First-principles data

Pb2LuSbO6 in #225 by HSE06 => calculated bandgap 3.71 eV
Eu3BiO6 in #146 by r²SCAN+rVV10 => calculated bandgap 0.33 eV
brannerite-type cadmium metavanadate in #12 by r2SCAN => calculated bandgap 2.56 eV
WNi4Be in C2/m by r2SCAN => calculated bandgap 0.00 eV
LiZnAlF6 in #163 by PBE => calculated bandgap 5.70 eV
SrSnS3 in #62 by GW (G0W0@r²SCAN) => calculated bandgap 1.82 eV
magnesium orthogermanate (Mg2GeO4) in #227 by HSE06 => calculated bandgap 5.19 eV [observed: Mg2GeO4 (spinel, Fd-3m): optical gap = 5.1 eV (film, spectroscopic ellipsometry)]
lithium magnesium orthosilicate (Li2MgSiO4) in #31 by HSE06 => calculated bandgap 6.78 eV